First-principles data

calcium silver bismuth sulfide (Ca₂AgBiS₄) (Fmm2, No. 42) was studied in r2SCAN, where its field gradient Vzz (Ag) equals -3.59 ×10²¹ V/m², its field gradient's asymmetry (Ag) equals 0.98, its field gradient Vzz (Ca) equals 0.66 ×10²¹ V/m², its field gradient's asymmetry (Ca) equals 0.04, its quadrupole coupling size (Ca) equals 0.655 MHz and its highest NQR line (Ca) equals 0.140 MHz.

CsSb₄O₆Br (P6/mmm, No. 191) was studied in r2SCAN+rVV10, where its field gradient Vzz (Cs) equals 7.11 ×10²¹ V/m², its field gradient's asymmetry (Cs) equals 0.00, its quadrupole coupling size (Cs) equals 0.590 MHz, its highest NQR line (Cs) equals 0.126 MHz, its field gradient Vzz (Sb) equals -31.4 ×10²¹ V/m² and its field gradient's asymmetry (Sb) equals 0.00.

Within r2SCAN, Cu₂CdSiSe₃S (Cm, No. 8) is found to have a field gradient Vzz (Si) of -0.33 ×10²¹ V/m², a field gradient's asymmetry (Si) of 0.57, a field gradient Vzz (S) of 9.51 ×10²¹ V/m², a field gradient's asymmetry (S) of 0.15, a quadrupole coupling size (S) of 16.0 MHz and a highest NQR line (S) of 8.01 MHz.

Within r2SCAN, indium ruthenium oxide (InRuO₄) (P2/c, No. 13) is found to have a field gradient Vzz (In) of 4.97 ×10²¹ V/m², a field gradient's asymmetry (In) of 0.97, a quadrupole coupling size (In) of 92.9 MHz, a highest NQR line (In) of 14.2 MHz, a field gradient Vzz (Ru) of 1.69 ×10²¹ V/m² and a field gradient's asymmetry (Ru) of 0.10.

the Sr-Y-Sn compound Sr₃YSn₆ (R-3c, No. 167) was studied in r2SCAN, where its field gradient Vzz (Sn) equals 10.2 ×10²¹ V/m² and its field gradient's asymmetry (Sn) equals 0.50.

C11H19Cl2NO3RuS2 (P-1) was studied in r2SCAN+rVV10, where its field gradient Vzz (N) equals -5.66 ×10²¹ V/m², its field gradient's asymmetry (N) equals 0.15, its quadrupole coupling size (N) equals 2.80 MHz, its highest NQR line (N) equals 2.21 MHz, its field gradient Vzz (Ru) equals 6.42 ×10²¹ V/m² and its field gradient's asymmetry (Ru) equals 0.92.

Within r2SCAN+rVV10, cesium lithium lutetium arsenide (Cs₂LiLuAs₂) (Ibam, No. 72) is found to have a field gradient Vzz (As) of 7.90 ×10²¹ V/m², a field gradient's asymmetry (As) of 0.36, a quadrupole coupling size (As) of 59.4 MHz and a highest NQR line (As) of 30.3 MHz.

Within r2SCAN, MnGeO (Pmn21) is found to have a field gradient Vzz (Mn) of -1.15 ×10²¹ V/m², a field gradient's asymmetry (Mn) of 0.50, a quadrupole coupling size (Mn) of 9.16 MHz, a highest NQR line (Mn) of 2.63 MHz, a field gradient Vzz (Ge) of -16.6 ×10²¹ V/m² and a field gradient's asymmetry (Ge) of 0.43.

Er3Ni13B2 (P6/mmm) was studied in r2SCAN, where its field gradient Vzz (B) equals -0.67 ×10²¹ V/m², its field gradient's asymmetry (B) equals 0.00, its quadrupole coupling size (B) equals 0.655 MHz and its highest NQR line (B) equals 0.328 MHz.

CaRh4As2 (P42/mnm) was studied in r2SCAN, where its field gradient Vzz (As) equals 3.80 ×10²¹ V/m², its field gradient's asymmetry (As) equals 0.52, its quadrupole coupling size (As) equals 28.6 MHz and its highest NQR line (As) equals 14.9 MHz.

the Ca-Cu-In compound Ca₂Cu₄In₃ (Cmce, No. 64) was studied in r2SCAN, where its field gradient Vzz (Ca) equals 1.61 ×10²¹ V/m², its field gradient's asymmetry (Ca) equals 0.23, its quadrupole coupling size (Ca) equals 1.58 MHz and its highest NQR line (Ca) equals 0.338 MHz.

BaIr2BP (I4mm) was studied in r2SCAN, where its field gradient Vzz (Ba) equals -14.3 ×10²¹ V/m², its field gradient's asymmetry (Ba) equals 0.00, its quadrupole coupling size (Ba) equals 81.6 MHz, its highest NQR line (Ba) equals 40.8 MHz, its field gradient Vzz (B) equals 1.21 ×10²¹ V/m² and its field gradient's asymmetry (B) equals 0.00.